paramontroseite VO2 in Pnma, +1.2% biaxial strain in the (010) plane by DFT-r2SCAN → computed electronic band gap 0.00 eV [experiment: unstrained VO2 (monoclinic M1, P21/c): optical gap 0.6 eV (insulating phase)]